one-shot HSE06 on r2SCAN+rVV10 orbitals and geometries predicts that a T-phase (P42/nmc) ZrO₂ (101) film with 6 layers of metal ions and vacuum on both sides (indexed on a 3.6 × 3.6 × 5.2 Å cell, clean surfaces, 1 Ce substituting for Zr per 45 Å² cell, dopants in the surface cation layer) (remark: not checked against measurements) has an E_sol per Ce (fluorite CeO₂ → monoclinic ZrO₂) of -0.656 eV per Ce. r²SCAN predicts that an O atom (bonded to 4 Zn; 3.81 Å from the defect) at interstitial H (charge -1; as a hydroxyl; nearest metals Zn at 2.2 Å, In at 2.5 Å, Zn at 2.5 Å, Zn at 2.6 Å and Zn at 2.7 Å) in amorphous In-Zn oxide (In:Zn = 1:2) (remark: not checked against measurements; a learned potential made the glass; it may ionize in a larger cell; metals trap two of the electrons, and in HSE06 such forms are almost never as stable as charge +1; includes a lasting rearrangement of the glass; without the cell's charged background, about 0.2 eV higher per unit of positive charge; with the core hole its sign may differ) has an initial-state O 1s core-level binding energy shift relative to the O average in the defect-free film of 0.40 eV and an O 1s binding energy shift in the initial-state approximation, relative to the same atom without the defect of 0.22 eV. rev-vdW-DF2 predicts that dmap adsorbed on Al/Ni-terminated NiAl(110) precovered with 5.3 Al(CH3) per nm² (0.94 nm² cell, dmap: 1-dimethylamino-2-propoxide) (remark: an adsorbed state may be short-lived) has a minimum adsorbate–surface O–Al distance of 1.94 Å, a minimum adsorbate–surface O–Ni distance of 2.19 Å, a largest C-C bond length inside the adsorbate of 1.53 Å, a carbon–oxygen bond length in the adsorbate of 1.47 Å and a carbon–nitrogen bond length in the adsorbate of 1.46 Å. r2SCAN+rVV10 predicts that the band of the antisymmetric Si-N stretch of N bonded to Hf and two Si (one mode per cell) at the reacting site after the step N-HfCl(NH2)2* + NH3 → N-Hf(NH2)3* + HCl (earlier: HfCl4 binds at N-H and loses Cl as HCl, then NH3 replaces the grafted group's Cl with NH2, releasing HCl (twice)) on β-Si₃N₄(0001) covered with NH₂ (6.0 nm⁻²) and NH (6.0 nm⁻²) (cell area 1.5 nm²) (remark: such values missed their lab check in r2SCAN+rVV10; the product may have lower forms) has a vibrational frequency in the harmonic approximation of 1054 cm^-1 and a harmonic frequency with H replaced by D of 1052 cm^-1. r2SCAN+rVV10//rev-vdW-DF2 predicts that the splitting of H₂* into 2 H* on RhAl(110) terminated by both Al and Rh, with I precoverage of 4.9 per nm² (surface cell area 1.01 nm²) (remark: the same calculation in rev-vdW-DF2 missed its lab check on clean surfaces' barriers) has a reaction barrier measured from the adsorbed reactant of 0.02 eV, a reverse reaction barrier with respect to separately adsorbed products of 0.68 eV, a saddle-point energy with respect to the gaseous reactant of -0.25 eV and a change in apparent activation energy relative to the clean surface, both measured from the gas phase of 0.47 eV. PBEsol predicts that the band of the bend of OH bonded to two Al (the 2nd highest in wavenumber of 7 such; 2 modes per cell) at the reacting site before the step O-H* + (O)2MoF4* → (O)3MoF3* + HF (earlier: MoF6 binds at O-H and loses F as HF, then the grafted group loses F as HF to another O-H) on hydroxylated α-Al2O3(0001), with 15.3 bridging OH per nm² (1.4 nm² cell) (remark: such values missed their lab check in r2SCAN+rVV10) has an intensity-weighted mean harmonic frequency of 956 cm^-1. r2SCAN+rVV10 predicts that an unsupported (001) nanosheet comprising 6 cationic layers of m-Hf₀.₅Zr₀.₅O₂ (P21/c) (Hf and Zr on alternating planes, 2×1 lateral cell, bare faces, 2 Ga_Hf + 1 V_O in each 53 Å² cell, dopants at the film centre) (remark: not checked against measurements; the doped film is only metastable) has an average change in bond vectors upon doping, cation layer 1 counted from the side whose vacuum level is higher before doping of 0.25 Å, an average change in bond vectors upon doping, cation layer 2 counted from the side whose vacuum level is higher before doping of 0.34 Å, an average change in bond vectors upon doping, cation layer 3 counted from the side whose vacuum level is higher before doping of 0.53 Å, an average change in bond vectors upon doping, cation layer 4 counted from the side whose vacuum level is higher before doping of 0.30 Å, an average change in bond vectors upon doping, cation layer 5 counted from the side whose vacuum level is higher before doping of 0.09 Å and an average change in bond vectors upon doping, cation layer 6 counted from the side whose vacuum level is higher before doping of 0.05 Å. HSE06 gives interstitial-type O defect near the boundary of non-crystalline HfO₂ on non-crystalline Al₂O₃ (z = 4.4 Å into a-HfO₂ (z = 0 at interface 2), bonding neighbors: q = +2, 1 Hf + 2 O, and q = -2, 3 Hf) (remark: one site in one model; shallow levels aren't counted) a q(EF = E_VBM), a-HfO₂ of 1 e and a q at EF = E_CBM of amorphous HfO₂ of -2 e.